At the DFT (PBE) level, Cd4Te3S (P-43m) shows a hole mass (harmonic mean over directions) of 0.136 m_e. According to r2SCAN+rVV10, Bi4Sb2STe8 (C2/m) has a hole mass (harmonic mean over directions) of 0.160 m_e. According to DFT (PBE), SnSiO4 (C2) (remark: doubtful) has a hole mass (harmonic mean over directions) of 2.287 m_e. At the DFT (PBE) level, Bi4PO4Cl (C2/m) shows a hole mass (harmonic mean over directions) of 0.563 m_e. According to DFT (PBEsol), SnGeSi8C10 (Pm) has a hole mass (harmonic mean over directions) of 0.616 m_e and an energy of mixing from SnSi4C5 and GeSi4C5 in the R3m structure of 0.436 meV/atom. At the DFT (PBEsol) level, Ga3Al3AsP5 (Cm) shows a hole mass (harmonic mean over directions) of 0.255 m_e and an energy of mixing from AlGaAs2 and AlGaP2 in the Cm structure of 1.748 meV/atom. At the DFT (PBEsol) level, TiZrHfSiO8 (I-4m2) shows a hole mass (harmonic mean over directions) of 4.414 m_e. At the DFT (PBEsol) level, Cd5SeTe4 (Cm) shows a hole mass (harmonic mean over directions) of 0.127 m_e.